| Compound | Space group | Case | Functional | Remark | Result |
|---|---|---|---|---|---|
| chalcopyrite GaAgS₂ | I4̄2d | (110)-oriented surface, d_slab = 5.9 Å | DFT (PBE) | doubtful: it includes the strain energy of another functional's geometry | surface energy 0.3 J/m² |
| Si₃CGe₂ | P3m1 | Vac_{C}[0] defect (4-fold site), 36-site supercell, all Δμ = 0 relative to the elemental phases | DFT (PBE) | - | formation energy E_f -2.0 eV |
| intermetallic Co₂Al₃ | C2/m | (100)-oriented surface, d_slab = 3.7 Å | DFT (PBE) | - | N(E) within ~0.2 eV of E_F 0.630 states/eV per atom |
| B20 RuGe | P213 | (001) surface, 12.2 Å film | DFT (PBEsol) | doubtful: it includes the strain energy of another functional's geometry | surface energy 1.9 J/m² |
| hcp Lu | - | - | DFT-LDA | - | N(E) within ~0.2 eV of E_F 1.645 states/eV per atom; Fermi-surface average of v_F 3.025 10⁵ m/s |
| niobium vanadium oxide (NbVO₅) | P2/m | - | MACE-MPA-0 (machine-learned potential) | doubtful: it relaxed to a cell whose proportions differ from the given one's by over 8% | atomic volume 17 A^3/atom |
| FeTeS | Pmn2₁ | (100)-oriented surface, d_slab = 3.6 Å | DFT (PBE) | doubtful: it includes the strain energy of another functional's geometry | surface energy 0.6 J/m² |
| MAX-phase Ti₂CGe | - | Si_{C} defect, 25% Si substitution | DFT (PBEsol) | - | N(E) within ~0.4 eV of E_F 0.517 states/eV per atom |